Simulation summary

Calculations on a C atom (in C4H10Ga; bonded to 3 H and C; 3.0 Å above the adsorbate-free surface's top heavy atom) of reacted GaEt3 (split into C4H10Ga (on O) and C2H5 (on Ga)) on clean (010) surface of β-Ga2O3 (coverage = 0.73/nm2) with r²SCAN ΔSCF on r²SCAN+rVV10 geometries (remark: not checked against measurements; the surface is metastable, as it has a lower form; other products may be lower) yield a C 1s binding energy shift relative to C bonded to 3 H and C in gas-phase GaEt3 of 0.42 eV, an initial-state part of the C 1s shift (relative to C bonded to 3 H and C in gaseous GaEt3) of 1.35 eV and a relaxation (final-state) contribution to the C 1s core-level shift relative to C bonded to 3 H and C in gaseous Ga(C2H5)3 of -0.93 eV.
Calculations on a lone W adatom on the Ge-alloyed Mo(110) surface, with Ge in 25% of top-layer sites with DFT (PBEsol) (remark: the same calculation in r2SCAN+rVV10 missed its lab check on metal adatoms; the added element's arrangement is assumed) yield an adatom adsorption energy, E_ads = E(slab+atom) − E(slab) − E(atom) of -6.492 eV.
With hybrid DFT (HSE06), we obtain for lanthanum on the zirconium site adjacent to an oxygen vacancy in monoclinic ZrO2 (charge 0, spin 1/2, on the O site with 3 Zr at a mean 2.09 Å, about C1 symmetry, nucleus: La with 7 O at 2.24 to 3.13 Å, part of the defect, 3.38 Å from the atom with the most spin) (remark: hardly checked against measurements for such a metal; the isotropic part lacks core polarization) a lanthanum-139 principal hyperfine constant closest to zero of 294 MHz, a middle eigenvalue of the ¹³⁹La hyperfine interaction tensor (ordered by absolute value) of 301 MHz and a principal ¹³⁹La hyperfine coupling of largest magnitude of 415 MHz.
With transition-state theory on HSE06-D3(BJ)//r²SCAN+rVV10, we obtain for the reaction H* + H* → H2(g) (recombinative desorption) at two neighbouring rebonded atoms at a step's foot (Si-H and Ge-H) on otherwise Cl-covered Si(001)-2×1 with rebonded SB steps (4.73 nm² cell) (remark: r2SCAN+rVV10 missed its lab check on barriers) a log10(k/s⁻¹) at 400 °C of -0.4, a log10(k/s⁻¹) at 600 °C of 3.0, a log10(k/s⁻¹) at 800 °C of 5.2 and a log10(k/s⁻¹) at 1000 °C of 6.6.